* GeSSe, sheet: HSE06 hybrid DFT computed largest energy gap near the Fermi level 0.785 eV, computed E_gap (HOMO-LUMO) 0.785 eV
* LiC [Immm], neutral Li-site vacancy (V_Li), 32-atom cell: DFT (PBE) computed largest energy gap near the Fermi level 3.318 eV, computed E_gap (HOMO-LUMO) 0.000 eV